Calculated properties

Within r2SCAN, of the electrons alone, at long wavelengths, rhodium vanadate (RhVO4) (space group No. 109) is found to have a refr. index of 3.950 and a refractive index anisotropy (Δn) of 0.243.
BaLa2ZnO5 (space group I4/mcm) was studied in r2SCAN, of the electrons alone, at long wavelengths, where its refr. index equals 2.112 and its refractive index anisotropy (Δn) equals 0.027.
Within r2SCAN, of the electrons alone, at long wavelengths, monoclinic zirconium tetrafluoride is found to have a refr. index of 1.646 and a refractive index anisotropy (Δn) of 0.056. Experimentally, it has a refractive index of 1.59 (monoclinic, at 589 nm, single value).
Within r2SCAN, of the electrons alone, at long wavelengths, elpasolite Cs2KInF6 (space group Fm-3m) is found to have a refr. index of 1.480 and a refractive index anisotropy (Δn) of 0.000.
Within r2SCAN, of the electrons alone, PbLiCsS2 (space group No. 119) is found to have a refr. index of 2.246 and a refractive index anisotropy (Δn) of 0.424.
strontium orthotitanate (Sr2TiO4) (space group No. 123) was studied in r2SCAN, of the electrons alone, at long wavelengths, where its refr. index equals 2.150 and its refractive index anisotropy (Δn) equals 0.058.
CsHfF5 (space group C2/m) was studied in r2SCAN, of the electrons alone, at long wavelengths, where its refr. index equals 1.480 and its refractive index anisotropy (Δn) equals 0.044.
SrUO4 (space group R-3m) was studied in r2SCAN, of the electrons alone, at long wavelengths, where its refr. index equals 2.372 and its refractive index anisotropy (Δn) equals 0.370.
calcium titanate (CaTiO3) (space group No. 161) was studied in r2SCAN, of the electrons alone, at long wavelengths, where its refr. index equals 2.287 and its refractive index anisotropy (Δn) equals 0.088. Experimentally, CaTiO3 (orthorhombic, Pnma) has a refractive index of 2.33 (at 589 nm). Experimentally, CaTiO3 (perovskite, Pnma) has a size of the birefringence of 0.017 (at 589 nm).
NbO2(ClO2) (space group P21) was studied in PBEsol, of the electrons alone, at long wavelengths, where its refr. index equals 2.236 and its refractive index anisotropy (Δn) equals 0.422.
Sr2Ge2TeO9 (space group No. 23) was studied in r2SCAN, of the electrons alone, at long wavelengths, where its refr. index equals 1.850 and its refractive index anisotropy (Δn) equals 0.029.
orthorhombic TiHo2O5 was studied in r2SCAN, of the electrons alone, at long wavelengths, where its refr. index equals 2.039 and its refractive index anisotropy (Δn) equals 0.038.